Relaxed structures from a DFT study of Pd on Ga's site in GaP (F-43m)

They can include metastable forms and reference structures, such as a clean host or a free molecule. Learned potentials proposed many of the starting structures, and made any amorphous part.

A periodic cell (Ga127P128Pd, charge -1), relaxed in r2SCAN:
256
Lattice="-10.9039 10.9039 10.9039 10.9039 -10.9039 10.9039 10.9039 10.9039 -10.9039" pbc="T T T"
P 12.114 9.49 -9.491
Ga 8.28 10.938 -8.201
Ga 10.91 8.105 -8.105
P 6.826 6.813 -6.813
P 12.274 6.757 -6.757
P 9.55 9.525 -6.792
P 6.851 12.265 -6.824
Ga 5.454 5.456 -5.456
Ga 5.476 10.91 -5.463
Ga 10.903 5.414 -5.414
Ga 8.182 8.176 -5.441
Ga 13.628 8.167 -5.44
P 6.801 4.083 -4.083
P 12.274 4.06 -4.06
P 9.538 6.801 -4.075
P 14.997 6.808 -4.079
P 6.818 9.541 -4.082
P 12.265 9.535 -4.078
P 4.1 12.264 -4.097
Ga 5.42 2.724 -2.724
Ga 10.902 2.708 -2.708
Ga 16.409 2.705 -2.705
Ga 8.168 5.443 -2.719
Ga 13.645 5.435 -2.714
Ga 5.451 8.181 -2.726
Ga 10.906 8.167 -2.72
Ga 8.181 10.905 -2.721
Ga 5.451 13.629 -2.722
P 6.781 1.357 -1.357
P 12.277 1.354 -1.354
P 4.051 4.079 -1.361
P 9.531 4.076 -1.357
P 15.022 4.074 -1.358
P 6.802 6.807 -1.36
P 12.272 6.801 -1.359
P 4.087 9.544 -1.364
P 9.541 9.534 -1.36
P 6.815 12.267 -1.36
P 4.084 14.986 -1.362
P 17.8 1.349 -1.35
Pd 0.003 -0.001 0
Ga 5.391 0 0
Ga 10.903 0 0
Ga 16.414 0 0
Ga 2.622 2.703 -0.033
Ga 8.154 2.716 -0.002
Ga 13.651 2.716 0.002
Ga 5.426 5.44 -0.006
Ga 10.903 5.438 0
Ga -0.001 5.462 0
Ga 2.721 8.182 -0.001
Ga 8.173 8.169 -0.001
Ga 13.633 8.169 0.002
Ga -0.001 10.904 0
Ga 5.451 10.904 0
Ga 2.721 13.625 0.001
Ga -0.001 16.345 0
Ga 5.426 16.367 0.007
Ga 2.622 19.105 0.032
P 4.006 1.35 1.35
P 6.781 -1.358 1.358
P 12.277 -1.354 1.354
P 17.8 -1.35 1.35
P -1.211 1.411 1.413
P 9.528 1.354 1.354
P 15.025 1.358 1.358
P 1.352 4.111 1.379
P 6.785 4.073 1.359
P 12.275 4.076 1.357
P -1.363 6.825 1.369
P 4.084 6.821 1.362
P 9.534 6.801 1.359
P 1.362 9.544 1.37
P 6.816 9.54 1.36
P 12.265 9.534 1.36
P -1.363 12.263 1.369
P 4.087 12.264 1.364
P 1.362 14.982 1.369
P 6.802 15 1.36
P -1.354 17.696 1.379
P 4.05 17.728 1.362
Ga 5.42 -2.725 2.725
Ga 10.902 -2.708 2.708
Ga 16.409 -2.705 2.705
Ga 2.622 -0.033 2.703
Ga 8.155 -0.002 2.716
Ga 13.651 0.002 2.716
Ga 5.397 2.705 2.705
Ga 10.904 2.708 2.708
Ga 16.386 2.724 2.725
Ga 8.161 5.435 2.715
Ga 13.638 5.443 2.719
Ga -2.726 5.463 2.737
Ga 2.72 5.463 2.728
Ga -0.004 8.184 2.737
Ga 5.451 8.178 2.723
Ga 10.9 8.167 2.72
Ga -2.731 10.905 2.735
Ga 2.73 10.902 2.735
Ga 8.181 10.903 2.722
Ga 0.002 13.624 2.737
Ga 5.451 13.626 2.726
Ga -2.722 16.344 2.728
Ga 2.724 16.344 2.737
Ga -0.009 2.798 2.798
P 6.801 -4.084 4.083
P 12.274 -4.061 4.061
P 4.05 -1.362 4.079
P 9.531 -1.357 4.077
P 15.021 -1.359 4.074
P 1.352 1.379 4.112
P 6.785 1.359 4.074
P 12.275 1.357 4.077
P -1.372 4.146 4.147
P 4.076 4.09 4.09
P 9.532 4.06 4.061
P 15.005 4.083 4.084
P -4.095 6.824 4.096
P 1.365 6.828 4.103
P 6.809 6.808 4.08
P 12.268 6.801 4.076
P -1.37 9.545 4.103
P 4.1 9.543 4.097
P 9.541 9.535 4.079
P 1.368 12.262 4.103
P 6.818 12.266 4.083
P -1.366 14.979 4.103
P 4.093 14.983 4.096
Ga 10.903 -5.414 5.414
Ga 8.168 -2.719 5.443
Ga 13.645 -2.715 5.435
Ga 5.426 -0.007 5.44
Ga 10.903 0 5.438
Ga 8.161 2.714 5.435
Ga 13.638 2.719 5.443
Ga 5.448 5.447 5.448
Ga 10.903 5.414 5.415
Ga 8.178 8.167 5.441
Ga 13.624 8.176 5.441
Ga 5.454 -5.456 5.456
Ga -0.001 0 5.462
Ga -2.726 2.737 5.463
Ga 2.72 2.727 5.463
Ga -5.456 5.456 5.456
Ga -0.001 5.489 5.49
Ga -2.743 8.189 5.469
Ga 2.734 8.184 5.461
Ga -0.001 10.904 5.466
Ga 5.477 10.897 5.464
Ga -2.736 13.623 5.461
Ga 2.741 13.618 5.469
P 6.826 -6.814 6.814
P 12.274 -6.757 6.757
P 9.538 -4.076 6.802
P 14.997 -4.079 6.808
P 6.802 -1.36 6.807
P 12.272 -1.359 6.801
P -1.363 1.368 6.825
P 4.084 1.362 6.822
P 9.534 1.359 6.801
P -4.095 4.095 6.825
P 1.365 4.102 6.829
P 6.809 4.079 6.808
P 12.268 4.075 6.802
P -1.372 6.843 6.843
P 4.101 6.82 6.821
P 9.532 6.757 6.758
P 14.98 6.813 6.814
P -4.119 9.545 6.83
P 1.371 9.547 6.828
P 6.852 9.542 6.825
P 12.256 9.525 6.793
P -1.373 12.261 6.828
P 4.118 12.262 6.83
Ga 10.911 -8.105 8.105
Ga 10.895 8.106 8.106
Ga 8.182 -5.441 8.177
Ga 13.628 -5.441 8.167
Ga 5.451 -2.726 8.181
Ga 10.906 -2.72 8.167
Ga 2.721 -0.001 8.183
Ga 8.173 -0.002 8.169
Ga 13.633 0.001 8.17
Ga -0.004 2.736 8.184
Ga 5.451 2.722 8.178
Ga 10.9 2.72 8.167
Ga 8.178 5.44 8.167
Ga 13.624 5.44 8.177
Ga -2.743 5.469 8.19
Ga 2.734 5.461 8.185
Ga -5.507 8.199 8.199
Ga 0 8.196 8.196
Ga 5.482 8.179 8.179
Ga -2.749 10.906 8.188
Ga 2.748 10.902 8.188
Ga 8.281 10.87 8.203
P 12.115 -9.491 9.49
P 9.55 -6.793 9.525
P 6.818 -4.083 9.542
P 12.265 -4.079 9.536
P 4.087 -1.364 9.544
P 9.541 -1.36 9.535
P 1.361 1.369 9.544
P 6.815 1.36 9.54
P 12.265 1.36 9.535
P -1.37 4.103 9.545
P 4.1 4.096 9.544
P 9.541 4.078 9.536
P -4.119 6.83 9.545
P 1.371 6.827 9.547
P 6.851 6.824 9.543
P 12.256 6.792 9.525
P -1.375 9.549 9.55
P 4.121 9.546 9.546
P 9.693 9.491 9.493
P -6.898 9.554 9.554
Ga 8.281 -8.203 10.937
Ga 5.477 -5.464 10.911
Ga 8.181 -2.722 10.905
Ga -0.001 0 10.904
Ga 5.451 0 10.904
Ga -2.731 2.734 10.905
Ga 2.729 2.734 10.903
Ga 8.181 2.721 10.903
Ga -0.001 5.465 10.904
Ga 5.476 5.463 10.898
Ga -2.749 8.187 10.906
Ga 2.748 8.188 10.902
Ga 8.28 8.201 10.871
P 6.852 -6.825 12.266
P 4.1 -4.097 12.264
P 6.815 -1.36 12.268
P -1.363 1.369 12.264
P 4.087 1.364 12.264
P 1.368 4.103 12.263
P 6.818 4.082 12.266
P -1.373 6.827 12.261
P 4.118 6.83 12.263
Ga 5.451 -2.723 13.63
Ga 2.721 0.001 13.625
Ga 0.002 2.737 13.624
Ga 5.451 2.726 13.627
Ga -2.736 5.461 13.623
Ga 2.741 5.469 13.618
P 4.084 -1.362 14.986
P 1.362 1.368 14.983
P 6.802 1.36 15.001
P -1.366 4.102 14.98
P 4.093 4.096 14.983
Ga -0.001 0 16.346
Ga -2.722 2.727 16.345
Ga 2.724 2.737 16.345
Ga 5.426 0.006 16.368
P -1.354 1.379 17.697
P 4.051 1.361 17.728
Ga 2.623 0.033 19.105

A periodic cell (Ga127P128Pd, charge -1), relaxed in HSE06:
256
Lattice="-10.9302 10.9302 10.9302 10.9302 -10.9302 10.9302 10.9302 10.9302 -10.9302" pbc="T T T"
P 12.133 9.511 -9.511
Ga 8.305 10.965 -8.223
Ga 10.93 8.12 -8.12
P 6.843 6.83 -6.829
P 12.304 6.773 -6.773
P 9.572 9.548 -6.806
P 6.871 12.294 -6.842
Ga 5.467 5.469 -5.469
Ga 8.2 8.196 -5.452
Ga 13.661 8.187 -5.454
Ga 5.491 10.937 -5.478
Ga 10.929 5.427 -5.427
P 6.817 4.093 -4.093
P 12.305 4.071 -4.07
P 9.561 6.818 -4.085
P 15.033 6.825 -4.089
P 6.834 9.565 -4.091
P 12.295 9.558 -4.087
P 4.111 12.293 -4.108
Ga 5.432 2.731 -2.731
Ga 10.929 2.714 -2.714
Ga 16.451 2.711 -2.711
Ga 13.679 5.448 -2.721
Ga 8.187 5.455 -2.725
Ga 5.464 8.201 -2.732
Ga 10.933 8.186 -2.726
Ga 8.201 10.931 -2.727
Ga 5.465 13.662 -2.73
P 6.796 1.361 -1.361
P 12.308 1.358 -1.357
P 17.847 1.353 -1.352
P 4.059 4.088 -1.364
P 9.554 4.086 -1.36
P 15.059 4.083 -1.362
P 6.818 6.823 -1.363
P 12.302 6.817 -1.362
P 4.097 9.567 -1.367
P 9.564 9.557 -1.363
P 6.833 12.297 -1.363
P 4.096 15.021 -1.365
Pd 0.003 0 0
Ga 5.403 0 0
Ga 10.93 0 0
Ga 16.457 0 0
Ga 2.624 2.708 -0.035
Ga 8.174 2.722 -0.002
Ga 13.686 2.722 0.002
Ga 0 5.476 0
Ga 5.438 5.452 -0.006
Ga 10.93 5.451 0
Ga 2.728 8.203 -0.001
Ga 8.193 8.188 -0.001
Ga 13.667 8.188 0.002
Ga 0 10.93 0
Ga 5.465 10.93 0
Ga 2.728 13.658 0.001
Ga 0 16.384 0
Ga 5.438 16.408 0.006
Ga 2.624 19.153 0.035
P 6.796 -1.361 1.361
P 12.308 -1.357 1.358
P 17.847 -1.353 1.353
P -1.203 1.418 1.419
P 4.013 1.353 1.353
P 9.552 1.358 1.358
P 15.063 1.361 1.361
P 1.357 4.124 1.382
P 6.801 4.083 1.362
P 12.305 4.086 1.36
P -1.366 6.843 1.372
P 4.096 6.839 1.366
P 9.558 6.817 1.362
P 1.365 9.567 1.373
P 6.833 9.563 1.363
P 12.295 9.557 1.363
P -1.366 12.293 1.373
P 4.097 12.293 1.367
P 1.365 15.018 1.372
P 6.818 15.038 1.363
P -1.358 17.736 1.382
P 4.058 17.773 1.364
Ga 5.432 -2.731 2.731
Ga 10.929 -2.714 2.714
Ga 16.451 -2.711 2.711
Ga 2.624 -0.035 2.707
Ga 8.174 -0.002 2.722
Ga 13.686 0.002 2.722
Ga 5.408 2.711 2.711
Ga 10.931 2.714 2.714
Ga 16.428 2.731 2.731
Ga 8.181 5.448 2.721
Ga -2.731 5.476 2.743
Ga 2.729 5.478 2.734
Ga 13.672 5.455 2.726
Ga -0.003 8.204 2.744
Ga 5.465 8.198 2.73
Ga 10.927 8.186 2.726
Ga -2.738 10.932 2.742
Ga 2.737 10.929 2.742
Ga 8.201 10.93 2.727
Ga 0.003 13.656 2.744
Ga 5.464 13.66 2.732
Ga -2.73 16.383 2.734
Ga 2.731 16.384 2.743
Ga -0.001 2.809 2.809
P 6.817 -4.093 4.093
P 12.305 -4.071 4.071
P 4.058 -1.364 4.088
P 9.554 -1.36 4.086
P 15.059 -1.362 4.083
P 1.357 1.382 4.124
P 6.801 1.362 4.083
P 12.305 1.36 4.086
P 4.086 4.101 4.101
P 9.555 4.071 4.071
P 15.043 4.093 4.093
P -4.104 6.841 4.106
P 1.369 6.845 4.113
P 6.827 6.825 4.089
P 12.299 6.818 4.085
P -1.373 9.568 4.114
P 4.111 9.567 4.108
P 9.564 9.558 4.088
P 1.372 12.292 4.114
P 6.834 12.296 4.091
P -1.369 15.015 4.113
P 4.103 15.02 4.106
P -1.374 4.157 4.157
Ga 10.929 -5.427 5.427
Ga 13.679 -2.721 5.448
Ga 8.181 2.721 5.448
Ga 10.931 5.427 5.427
Ga 5.467 -5.469 5.469
Ga 8.187 -2.726 5.456
Ga 0 0 5.477
Ga 5.438 -0.006 5.452
Ga 10.93 0 5.451
Ga -2.731 2.743 5.477
Ga 2.729 2.734 5.478
Ga 13.672 2.726 5.456
Ga -5.468 5.469 5.469
Ga 0.001 5.503 5.503
Ga 5.462 5.461 5.461
Ga -2.749 8.209 5.482
Ga 2.742 8.205 5.475
Ga 8.199 8.187 5.454
Ga 13.659 8.196 5.453
Ga 0 10.93 5.48
Ga 5.492 10.924 5.478
Ga -2.743 13.656 5.475
Ga 2.748 13.651 5.483
P 6.843 -6.83 6.83
P 12.304 -6.773 6.773
P 9.561 -4.085 6.818
P 15.033 -4.089 6.825
P 6.818 -1.363 6.823
P 12.302 -1.362 6.817
P -1.366 1.372 6.843
P 4.095 1.366 6.839
P 9.558 1.362 6.817
P -4.104 4.106 6.841
P 1.369 4.113 6.845
P 6.827 4.089 6.825
P 12.299 4.085 6.818
P 4.113 6.838 6.838
P 9.556 6.774 6.774
P 15.017 6.83 6.83
P 12.287 9.548 6.806
P -4.13 9.568 6.847
P 1.375 9.57 6.844
P 6.871 9.566 6.843
P -1.376 12.29 6.844
P 4.129 12.293 6.847
P -1.375 6.86 6.86
Ga 10.931 -8.12 8.12
Ga 10.929 8.121 8.121
Ga 8.201 -5.453 8.196
Ga 13.661 -5.454 8.187
Ga 5.464 -2.732 8.201
Ga 10.933 -2.726 8.186
Ga 2.728 -0.001 8.203
Ga 8.193 -0.001 8.188
Ga 13.667 0.001 8.189
Ga -0.003 2.744 8.204
Ga 5.465 2.73 8.198
Ga 10.927 2.726 8.186
Ga -2.749 5.482 8.209
Ga 2.742 5.475 8.205
Ga 8.199 5.454 8.187
Ga 13.659 5.452 8.196
Ga -5.522 8.219 8.219
Ga 0.001 8.216 8.216
Ga 5.498 8.199 8.199
Ga -2.756 10.932 8.208
Ga 2.756 10.928 8.208
Ga 8.306 10.895 8.223
P 12.134 -9.51 9.51
P 9.572 -6.806 9.548
P 12.287 6.806 9.548
P 9.727 9.511 9.512
P 6.834 -4.091 9.565
P 12.295 -4.088 9.558
P 4.097 -1.367 9.567
P 9.564 -1.363 9.557
P 1.365 1.373 9.568
P 6.833 1.363 9.563
P 12.295 1.363 9.557
P -1.373 4.113 9.568
P 4.111 4.108 9.567
P 9.564 4.088 9.558
P -4.13 6.847 9.568
P 1.375 6.844 9.57
P 6.871 6.843 9.566
P -6.918 9.578 9.578
P -1.379 9.573 9.573
P 4.133 9.569 9.569
Ga 5.491 -5.478 10.937
Ga 8.201 -2.727 10.931
Ga 0 0 10.93
Ga 5.465 0 10.93
Ga -2.738 2.742 10.932
Ga 2.737 2.742 10.929
Ga 8.201 2.727 10.93
Ga 0 5.48 10.93
Ga 5.491 5.478 10.924
Ga -2.756 8.208 10.932
Ga 2.756 8.208 10.928
Ga 8.305 8.223 10.896
Ga 8.306 -8.223 10.965
P 6.871 -6.843 12.294
P 4.111 -4.108 12.293
P 6.833 -1.363 12.297
P -1.366 1.373 12.293
P 4.097 1.367 12.293
P 1.372 4.113 12.292
P 6.834 4.091 12.296
P -1.376 6.844 12.291
P 4.129 6.847 12.293
Ga 5.465 -2.73 13.662
Ga 2.728 0.001 13.658
Ga 0.003 2.744 13.656
Ga 5.464 2.732 13.66
Ga -2.743 5.475 13.656
Ga 2.748 5.482 13.651
P 4.096 -1.366 15.021
P 1.365 1.372 15.018
P 6.818 1.363 15.038
P -1.37 4.113 15.015
P 4.103 4.106 15.02
Ga 0 0 16.384
Ga 5.438 0.006 16.408
Ga -2.73 2.734 16.383
Ga 2.731 2.743 16.384
P -1.358 1.382 17.736
P 4.059 1.364 17.773
Ga 2.625 0.035 19.153

A periodic cell (Ga127P128Pd, charge -1, net moment 2 μB), relaxed in HSE06:
256
Lattice="-10.9302 10.9302 10.9302 10.9302 -10.9302 10.9302 10.9302 10.9302 -10.9302" pbc="T T T"
P 9.563 9.564 -6.848
Ga 5.468 5.469 -5.468
Ga 8.204 8.204 -5.478
P 6.84 4.104 -4.103
P 12.296 4.102 -4.102
P 4.104 6.84 -4.103
P 9.567 6.836 -4.106
P 6.835 9.568 -4.106
P 4.102 12.296 -4.102
Ga 5.471 2.742 -2.736
Ga 10.931 2.735 -2.733
Ga 16.403 2.725 -2.723
Ga 2.741 5.472 -2.736
Ga 8.205 5.472 -2.737
Ga 13.664 5.466 -2.734
Ga 5.471 8.205 -2.737
Ga 10.933 8.201 -2.739
Ga 2.735 10.932 -2.733
Ga 8.2 10.934 -2.739
Ga 5.465 13.665 -2.734
Ga 2.724 16.404 -2.723
P 6.832 1.369 -1.367
P 12.297 1.369 -1.366
P 4.148 4.148 -1.374
P 9.566 4.103 -1.366
P 15.03 4.099 -1.366
P 1.368 6.833 -1.367
P 12.297 6.834 -1.367
P 6.853 6.853 -1.37
P 4.102 9.566 -1.366
P 9.57 9.57 -1.37
P 1.368 12.297 -1.366
P 6.833 12.297 -1.367
P 4.098 15.03 -1.367
P 1.44 1.44 -1.315
Ga 5.459 0.005 0.001
Ga 8.197 2.735 -0.002
Ga 13.664 2.735 0.003
Ga 2.788 2.788 -0.016
Ga 0.004 5.459 0.001
Ga 5.494 5.494 -0.001
Ga 10.931 5.469 0.002
Ga 2.735 8.198 -0.002
Ga 8.21 8.211 0.003
Ga 5.468 10.932 0.002
Ga 2.734 13.665 0.003
P 1.317 -1.317 1.319
P -1.317 1.317 1.319
P 6.83 -1.367 1.365
P 12.296 -1.366 1.365
P 4.104 1.379 1.364
P 9.563 1.366 1.364
P 15.029 1.367 1.365
P 1.378 4.104 1.364
P 6.836 4.104 1.367
P 12.297 4.103 1.37
P -1.367 6.83 1.365
P 4.104 6.837 1.367
P 9.568 6.836 1.371
P 1.365 9.564 1.364
P 6.836 9.568 1.371
P -1.366 12.296 1.365
P 4.102 12.297 1.37
P 1.366 15.03 1.365
Ga 5.459 -2.733 2.731
Ga 10.93 -2.732 2.731
Ga 16.393 -2.731 2.73
Ga 2.707 -0.009 2.691
Ga 8.196 -0.002 2.731
Ga 13.663 0.002 2.731
Ga 19.153 0.009 2.69
Ga -0.009 2.707 2.691
Ga 5.467 2.731 2.73
Ga 10.929 2.732 2.731
Ga 16.4 2.733 2.731
Ga 2.73 5.467 2.73
Ga 8.2 5.466 2.735
Ga 13.661 5.471 2.741
Ga -0.003 8.197 2.731
Ga 5.465 8.2 2.735
Ga 10.93 8.201 2.745
Ga -2.732 10.93 2.731
Ga 2.731 10.93 2.731
Ga 8.201 10.931 2.745
Ga 0.002 13.664 2.731
Ga 5.47 13.662 2.741
Ga -2.731 16.393 2.73
Ga 2.732 16.401 2.731
Ga 0.008 19.154 2.69
P 6.829 -4.099 4.099
P 12.295 -4.096 4.098
P 4.09 -1.36 4.084
P 9.563 -1.367 4.099
P 15.026 -1.364 4.098
P 1.366 1.366 4.082
P 6.833 1.364 4.098
P 12.296 1.367 4.099
P 17.769 1.36 4.084
P -1.361 4.091 4.084
P 4.098 4.099 4.096
P 9.564 4.095 4.098
P 15.03 4.099 4.099
P -4.1 6.83 4.099
P 1.364 6.833 4.098
P 6.83 6.83 4.099
P 12.297 6.837 4.112
P -1.368 9.564 4.099
P 4.095 9.565 4.098
P 9.565 9.566 4.113
P -4.096 12.295 4.098
P 1.366 12.297 4.099
P 6.837 12.298 4.112
P -1.365 15.027 4.098
P 4.099 15.031 4.099
P 1.36 17.77 4.084
Ga -0.001 0 5.445
Ga 5.468 -5.469 5.469
Ga 10.934 -5.464 5.468
Ga 2.731 -2.732 5.451
Ga 8.197 -2.735 5.467
Ga 13.663 -2.729 5.464
Ga 5.458 -0.004 5.456
Ga 10.93 0 5.466
Ga 16.401 0.004 5.456
Ga -2.732 2.732 5.451
Ga 2.726 2.726 5.452
Ga 8.196 2.728 5.464
Ga 13.663 2.735 5.467
Ga -5.47 5.469 5.469
Ga -0.005 5.459 5.456
Ga 5.461 5.462 5.463
Ga 10.925 5.463 5.468
Ga -2.735 8.197 5.467
Ga 2.728 8.197 5.464
Ga 8.193 8.194 5.473
Ga -5.464 10.935 5.468
Ga -0.001 10.93 5.466
Ga 5.463 10.926 5.468
Ga -2.729 13.664 5.464
Ga 2.734 13.663 5.467
Ga 0.004 16.402 5.456
P 6.833 -6.834 6.839
P 12.301 -6.822 6.831
P 4.097 -4.097 6.826
P 9.563 -4.1 6.834
P 1.365 -1.366 6.821
P 6.828 -1.366 6.829
P 12.296 -1.365 6.833
P -1.366 1.365 6.821
P 4.094 1.362 6.825
P 9.564 1.365 6.833
P -4.098 4.097 6.826
P 1.362 4.094 6.825
P 6.825 4.09 6.827
P 12.297 4.1 6.834
P -6.835 6.834 6.838
P -1.367 6.828 6.829
P 4.089 6.826 6.827
P 9.558 6.822 6.83
P -4.1 9.563 6.834
P 1.365 9.564 6.833
P 6.821 9.559 6.83
P -6.823 12.301 6.831
P -1.366 12.296 6.833
P 4.099 12.297 6.834
Ga 10.974 -8.208 8.235
Ga 8.205 -5.473 8.207
Ga 5.464 -2.735 8.196
Ga 10.93 -2.734 8.199
Ga 2.729 -0.004 8.192
Ga 8.194 -0.001 8.197
Ga -0.004 2.729 8.192
Ga 5.458 2.725 8.193
Ga 10.929 2.734 8.199
Ga -2.735 5.464 8.196
Ga 2.724 5.458 8.193
Ga 8.188 5.458 8.194
Ga -5.474 8.205 8.207
Ga -0.002 8.195 8.197
Ga 5.458 8.188 8.194
Ga 10.885 8.208 8.234
Ga -2.735 10.93 8.199
Ga 2.734 10.93 8.199
Ga 8.207 10.885 8.234
Ga -8.209 10.975 8.235
P 9.57 -6.837 9.568
P 6.831 -4.1 9.564
P 4.096 -1.367 9.563
P 9.561 -1.367 9.564
P 1.359 1.36 9.561
P 6.827 1.364 9.564
P -1.368 4.097 9.563
P 4.076 4.077 9.56
P 9.561 4.097 9.564
P -4.101 6.831 9.564
P 1.363 6.827 9.564
P 6.781 6.782 9.556
P 12.289 6.837 9.568
P 9.488 9.489 9.614
P -6.837 9.571 9.568
P -1.367 9.561 9.564
P 4.097 9.561 9.564
P 6.836 12.289 9.568
Ga 8.227 -8.227 10.942
Ga 5.47 -5.47 10.933
Ga 2.732 -2.732 10.933
Ga 8.195 -2.735 10.933
Ga -0.001 0 10.934
Ga 5.461 -0.002 10.932
Ga 10.93 0 10.928
Ga -2.733 2.732 10.933
Ga 2.719 2.719 10.933
Ga 8.194 2.733 10.929
Ga 5.435 5.435 10.929
Ga -5.471 5.47 10.933
Ga -0.002 5.461 10.932
Ga 10.925 5.471 10.932
Ga 8.141 8.142 10.913
Ga -8.228 8.227 10.942
Ga -2.735 8.195 10.933
Ga 2.732 8.195 10.929
Ga -0.001 10.93 10.928
Ga 5.47 10.925 10.932
P 6.839 -6.84 12.292
P 4.099 -4.1 12.299
P 1.366 -1.366 12.302
P 6.827 -1.367 12.3
P -1.367 1.366 12.302
P 4.093 1.362 12.301
P -4.1 4.1 12.299
P 1.361 4.094 12.301
P 6.825 4.093 12.297
P -6.84 6.84 12.292
P -1.368 6.827 12.3
P 4.093 6.826 12.297
P 9.551 6.826 12.294
P 6.826 9.551 12.294
Ga 8.197 -5.471 13.661
Ga 5.459 -2.732 13.671
Ga 2.729 0 13.675
Ga -0.001 2.729 13.675
Ga 5.464 2.73 13.665
Ga -2.732 5.459 13.671
Ga 2.729 5.464 13.665
P 4.092 -1.367 15.042
P 1.364 1.364 15.043
P -1.368 4.093 15.042
P 4.099 4.1 15.029
P 6.831 6.832 15.026
Ga 2.716 -2.717 16.427
Ga -0.001 0 16.425
Ga -2.717 2.716 16.427
Ga 2.736 2.736 16.403
P 1.355 -1.356 17.806
P -1.356 1.356 17.806
Pd -0.001 -0.001 21.714
